Computed values

CSi (No. 186), Holt IDB on the (101̄0) plane, rigidly shifted along the boundary plane from the ideal structure, periodicity 30 Å / TASK on r2SCAN geometries (remark: not checked against measurements) / calculated band gap without the fault 3.053 eV
InP (No. 186), prismatic SF lying in the (112̄0) plane, fault vector 1/2[11̄01], fault spacing 29 Å / HSE06 on r2SCAN geometries (remark: not checked against measurements) / calculated band gap without the fault 1.413 eV
BN (No. 216), coherent (111) twin boundary, rotation twin, 3% compression along the plane normal, enthalpy at that constant normal stress, repeat distance 34 Å / HSE06 on r2SCAN geometries (remark: not checked against measurements) / calculated band gap without the fault 5.700 eV
GaP (No. 186), inversion boundary (IDB* model) with (112̄0) boundary plane, periodic images 29 Å apart / TASK on r2SCAN geometries (remark: not checked against measurements) / calculated band gap without the fault 2.324 eV